Crystal; Space group; Case; Method; Remark; Total spin magnetic moment of the cell [Bohr magnetons]; Maximum local spin moment [Bohr magnetons]
TiSi₇C₈; Cm, No. 8; P_C (site 6 of 8), on 1 of 16 sublattice sites; vdW-DF-C09; doubtful: the moment doesn't fit the electron count, so bands are partly filled on this k-mesh; 0.846; 0.348
Al₈PAs₃Sb₄; Pm, No. 6; neutral v_Sb (site 4 of 4), supercell of 32 atoms; HSE06; doubtful; 0.000; 0.000
BaPt; P6₃/mmc, No. 194; Al_Pt, doped with 25% aluminum; LDA; doubtful; 0.030; 0.002
Bi₂Se₃O₁₀; C2/c, No. 15; Mg_Bi, on 1 of 4 sublattice sites; PBEsol; -; 1; 0.140